First-principles data

When a near-interface H_i at the GaN(0001)/pseudomorphic Al0.5Ga0.5N interface (site in GaN, distance to interface 1 = 2.7 Å, GaN(0001) of Ga polarity next to Al0.5Ga0.5N, q = +1: bound to 1 N, q = -1: bound to 3 Ga) is calculated with HSE (remark: one site in one model; one charge is only metastable; this method missed its lab check), the E(+1/0) − E_V, with E_V of GaN is 3.72 eV, the E_CBM(GaN) − ε(+1/0) is -0.51 eV, the E(+1/0) − E_V, with E_V of Al0.5Ga0.5N is 4.13 eV and the E_CBM(Al0.5Ga0.5N) − ε(+1/0) is 0.02 eV. We ran HSE on a Ga vacancy near the interface of HfO2 on GaN(0001) (0.9 Å into the GaN from interface 1, the Ga face, (0001), of GaN against HfO2, at a site bonded to 3 N + 1 O) (remark: one site in one model; a metastable level; this method missed its lab check) and found that its E(-1/-2) − E_V, with E_V of GaN is 1.64 eV, its E_CBM(GaN) − ε(-1/-2) is 1.57 eV, its (-1/-2) charge transition level above the VBM of amorphous HfO2 is 2.70 eV and its (-1/-2) charge transition level below the CBM of amorphous HfO2 is 2.86 eV. We ran HSE on V_Ga near the SiO2/GaN(1-100) interface (d = 4.3 Å from interface 2 into GaN, NN: 4 N) (remark: one site in one model; a metastable level; the defect moves or rebonds away from this site; not converged with the cell's size; this method missed its lab check) and found that its E(+3/+2) − E_V, with E_V of GaN is 1.15 eV, its E_CBM(GaN) − ε(+3/+2) is 2.07 eV, its (+3/+2) charge transition level above the VBM of amorphous SiO2 is 2.42 eV, its (+3/+2) charge transition level below the CBM of amorphous SiO2 is 5.06 eV, its E(+2/+1) − E_V, with E_V of GaN is 0.89 eV and its E_CBM(GaN) − ε(+2/+1) is 2.32 eV. We ran r²SCAN on near-interface V_N, Si3N4 on the polar faces of GaN (in the GaN, 1.4 Å away from interface 1 with Si3N4, gallium face (0001)) (remark: one site in one model; one charge is only metastable; the defect moves or rebonds away from this site; the same calculation in HSE06 missed its lab check) and found that its E(-1/-3) − E_V, with E_V of GaN is 3.28 eV. We ran r²SCAN on a V_N–H pair near the Al2O3/GaN(0001) heterointerface (in the GaN, 0.9 Å away from interface 2 with Al2O3, nitrogen face (000-1)) (remark: one site in one model; a metastable level in HSE06; the same calculation in HSE06 missed its lab check) and found that its E(+1/0) − E_V, with E_V of GaN is 1.82 eV. We ran TASK on Ga vacancy point defect near the junction of GaN(0001) and Al0.25Ga0.75N lattice-coherent with it in the plane (1.0 Å from interface 2 into the Al0.25Ga0.75N facing the N-polar (000-1) face of GaN, bonded to 4 N) (remark: one site in one model; one charge is only metastable; the defect moves or rebonds away from this site; a broken-symmetry spin state; the same calculation in HSE06 missed its lab check) and found that its E(+2/+1) − E_V, with E_V of GaN is -0.39 eV. When an N vacancy with added F near the interface of Al2SiO5 on GaN(0001) (0.8 Å into the GaN from interface 2, the N face, (000-1), of GaN against Al2SiO5) is calculated with HISS (remark: one site in one model; a metastable level in HSE06; includes a wider rearrangement of the stack; its depth differs with its charge; the same calculation in HSE06 missed its lab check), the E(+1/0) − E_V, with E_V of GaN is 1.53 eV.